Calculated properties

Q: What does r²SCAN give for Pd$_{2}$IrSe$_{2}$ in Ibam, No. 72?
A: The number of electrons in occupied 4d states per Pd atom is 9.2, the barycentre of the filled part of the Pd 4d band referenced to the Fermi energy is -2.89 eV, the number of electrons in occupied 5d states per Ir atom is 7.9, the barycentre of the filled part of the Ir 5d band referenced to the Fermi energy is -3.76 eV, the number of electrons in occupied 4p states per Se atom is 4.2 and the barycentre of the filled part of the Se 4p band referenced to the Fermi energy is -5.38 eV.